Computed values

[r2SCAN+rVV10] non-crystalline SiO2 with 4.1 surface OH groups per square nanometer, bis(ethylcyclopentadienyl)ruthenium adsorbed on a full inhibitor layer of methanesulfonic acid (bound by MeSO3H + OH* → CH3SO3* + H2O; 3.4 per nm²), in-plane cell area 1.45 nm² (remark: not checked against measurements; one patch of a glass that a learned potential made; the slab has a lower form): energy of molecular adsorption, with negative values meaning bound = -0.78 eV